the aqueous cleavage of the Si-O bond of Si(OSiH3)2(SiH3)-OSiH3 (a cluster model of silicon's native oxide) by HF, 3 further explicit waters, etchant at 1 mol/L, associative path; LC-ωPBE-D3(BJ)/SMD//B3LYP-D4 (remark: this method missed its lab check; the change with temperature is unreliable); common logarithm of the transition-state theory (TST) rate per bond per second in 1 molar etchant at 80 °C: 2.2